Simulation summary

According to r²SCAN, the 13 non-hydroxyl O atoms (those within 4 Å of the defect) at interstitial H (charge -1; as a hydroxyl; nearest metals Zn at 2.5 Å, Zn at 2.6 Å, In at 2.6 Å, In at 2.8 Å and Ga at 2.9 Å) in InGaZnO₄ in the amorphous phase (remark: not checked against measurements; a learned potential made the glass; metals trap two of the electrons, and in HSE06 such forms are almost never as stable as charge +1; includes a lasting rearrangement of the glass; without the cell's charged background, about 0.2 eV higher per unit of positive charge) has a mean initial-state O 1s core-level shift (CLS) in binding energy vs. the same atoms without the defect of -0.19 eV.